First-principles data

Q: What does r2SCAN give for AlLiO$_{2}$ in C2/m?
A: The shear modulus μ is 136.8 GPa and the modulus of elasticity is 324 GPa.